First-principles data

Crystal; Space group; Method; Lattice thermal conductivity along a at 300 K by the Boltzmann equation in r2SCAN [W/(m K)]; Lattice thermal conductivity along b at 300 K by the Boltzmann equation in r2SCAN [W/(m K)]; Lattice thermal conductivity along c at 300 K by the Boltzmann equation in r2SCAN [W/(m K)]; Free path beyond which half of the heat is carried at 300 K by the Boltzmann equation in r2SCAN [nm]; Mean lattice thermal conductivity with one isotope of each element at 300 K by the Boltzmann equation in r2SCAN [W/(m K)]; Share of the heat-carrying phonons' scattering that is by four-phonon collisions at 300 K by the Boltzmann equation in r2SCAN [%]
ZnIn3AsSe4; P1; r²SCAN; 4.78; 5.13; 5.51; 117.3; 5.32; 9.1